DFT results

When barium palladium antimonide (Ba₂Pd₅Sb) (space group I4mm) is calculated with r2SCAN, the interband ε2 (3 eV) is 9.5 and the interband ε2 (5 eV) is 5.2.
When YBi₂O₄Te (space group P4/mmm) is calculated with r2SCAN, the interband ε2 (0.5 eV) is 0.96, the interband ε2 (0.75 eV) is 1.2, the interband ε2 (1 eV) is 1.8, the interband ε2 (1.25 eV) is 2.2, the interband ε2 (1.5 eV) is 1.7 and the interband ε2 (2 eV) is 0.98.
When ScAgSn intermetallic (space group F4̄3m) is calculated with r2SCAN, the interband ε2 (0.5 eV) is 0.26, the interband ε2 (0.75 eV) is 0.13, the interband ε2 (1 eV) is 13, the interband ε2 (1.25 eV) is 18, the interband ε2 (1.5 eV) is 19 and the interband ε2 (2 eV) is 22.
When La₂Ir₂Al intermetallic (space group Cmce) is calculated with r2SCAN, the interband ε2 (3 eV) is 15 and the interband ε2 (5 eV) is 8.2.
We ran r2SCAN+U on lanthanum nickel aluminum oxide (La₃NiAl₂O₉) (space group P3̄m1) and found that its interband ε2 (3 eV) is 0.23 and its interband ε2 (5 eV) is 1.5.
When TiRh₄Zn₂Sn intermetallic (space group P4/mmm) is calculated with r2SCAN, the interband ε2 (3 eV) is 22 and the interband ε2 (5 eV) is 8.5.
When scandium molybdenum carbide (Sc₁₂MoC₇) (space group R3̄) is calculated with r2SCAN, the interband ε2 (0.5 eV) is 40, the interband ε2 (0.75 eV) is 26, the interband ε2 (1 eV) is 18, the interband ε2 (1.25 eV) is 15, the interband ε2 (1.5 eV) is 18 and the interband ε2 (2 eV) is 12.
When Ru6Ga5Al (space group Cmmm) is calculated with r2SCAN, the interband ε2 (0.5 eV) is 33, the interband ε2 (0.75 eV) is 10, the interband ε2 (1 eV) is 5.1, the interband ε2 (1.25 eV) is 2.8, the interband ε2 (1.5 eV) is 1.8 and the interband ε2 (2 eV) is 3.4.
We ran r2SCAN on Y₁₀Si₃Sb₃ (space group P6̄2m) and found that its interband ε2 (3 eV) is 12 and its interband ε2 (5 eV) is 9.8.
We ran r2SCAN on TiRh5In4 (space group P4/mmm) and found that its interband ε2 (3 eV) is 14 and its interband ε2 (5 eV) is 11.
We ran r2SCAN on Mg₄In₃Sn intermetallic (space group Pmma) and found that its interband ε2 (3 eV) is 7.2 and its interband ε2 (5 eV) is 1.3.
We ran r2SCAN on NbV3W4 (space group P4/mmm) and found that its interband ε2 (0.5 eV) is 46, its interband ε2 (0.75 eV) is 31, its interband ε2 (1 eV) is 26, its interband ε2 (1.25 eV) is 25, its interband ε2 (1.5 eV) is 25 and its interband ε2 (2 eV) is 24.